Compound; Space group; System; Functional; Remark; Result
Cl2F12Pb7; #174; neutral F vacancy (1-fold site), 42-atom simulation cell, with respect to the elemental phases; SevenNet-l3i5 (machine-learned potential); -; E_f 3.74 eV
BiO6ScSr2(11-20); #148; 11.6 Å thin film; PBEsol; -; calculated E_g (direct) 1.283 eV
Bi2O7Si2(110); #12; 16.7 Å thin film; PBEsol; -; surface energy per unit area 0.65 J/m2
Ga2In9Mg; #123; -; PBEsol; -; mean density of states in a window of roughly ±0.4 eV centred on E_F 0.446 states/eV per atom
Cu2SnP2; P-3m1; (10-11) surface, 8.8 Å film; SOGGA; doubtful: it includes the strain energy of another functional's geometry; surface energy per unit area 0.63 J/m2
MoIr2; I41/amd; (001) surface, 11.5 Å film; r²SCAN+SOC; -; workfunction 5.02 eV
Mo3S2Se4; -; neutral Mo vacancy (next to 1 S and 5 Se) in a sheet, 27-atom cell; HSE06; -; "calculated maximum bandgap in the neighbourhood of the Fermi energy 0.603 eV; calculated energy gap between occupied and unoccupied states 0.603 eV"
Mg2Rh3Si; #65; -; LDA; -; mean density of states in a window of roughly ±0.4 eV centred on E_F 0.251 states/eV per atom
PtSrZn(010); #62; 6.7 Å thin film; HSE06; -; mean density of states in a window of roughly ±0.2 eV centred on E_F 0.310 states/eV per atom
Al7Cu4NiO16; #20; intermediate pair; r²SCAN; doubtful; minimum Ni–Ni separation 4.849 Å
Rb2KCu3As2; R-3m; -; PET-OMAD-S (machine-learned potential); -; "C44 7.52 GPa; ν (Hill average) 0.372; polycrystalline longitudinal sound velocity 2.653 km/s; transverse sound velocity v_t of the polycrystalline aggregate 1.196 km/s; θ_D from elastic constants 135.9 K"
damiaoite (In2Pt); -; -; LDA; -; mean density of states in a window of roughly ±0.4 eV centred on E_F 0.428 states/eV per atom
AuCuMgY; #216; Ni-for-Au substitution, 1-in-8 replacement; r²SCAN; -; substitutional energy 1.31 eV
CdPb3SSe3(010); #8; 8.4 Å thin film; HISS; doubtful: it includes the strain energy of another functional's geometry; surface energy per unit area 0.22 J/m2
PdPtGe; P63mc; (10-10) surface, 14.2 Å film; HSE06; -; calculated E_gap 0.00 eV
Sb2ScY; -; (001) slab, ~8 Å thick ({110} of the parent cubic lattice), outermost Sb replaced by Bi; rMS-RPBEl; -; workfunction 3.82 eV
Fe4CoGe2; R-3m; neutral Co-on-Fe antisite (next to 3 Co, 7 Fe and 4 Ge), 28-atom cell, from the pure elements; HSE06; doubtful: it includes the strain energy of another functional's geometry; E_f -0.36 eV
ordered Mg2PtIn0.5Al0.5(11-20); #187; 9.0 Å thin film; HSE06; -; workfunction 4.18 eV
CuN3C3H4Cl; #2; neutral C self-interstitial, 24-atom simulation cell, with respect to the elemental phases; HSE06+D3(BJ); doubtful: it includes the strain energy of another functional's geometry; E_f 3.76 eV
AsClSe; #12; ultrathin sheet, layer count 3; r²SCAN; -; directionally averaged hole effective mass (harmonic mean) 0.722 m0
NbW4; C2/m; (100) surface, 6.5 Å film; r²SCAN; -; workfunction 4.31 eV
Hf6In2N; #225; -; PET-OMat-S (machine-learned potential); -; "polycrystalline longitudinal sound velocity 3.781 km/s; transverse sound velocity v_t of the polycrystalline aggregate 1.778 km/s; θ_D from elastic constants 220.8 K"
CuTi6Zn; #123; Pd-for-Cu substitution, 1-in-4 replacement; HSE06; -; mean density of states in a window of roughly ±0.4 eV centred on E_F 0.912 states/eV per atom
Pd2SbY(11-20); #194; 11.3 Å thin film; r²SCAN+SOC; -; mean density of states in a window of roughly ±0.2 eV centred on E_F 0.548 states/eV per atom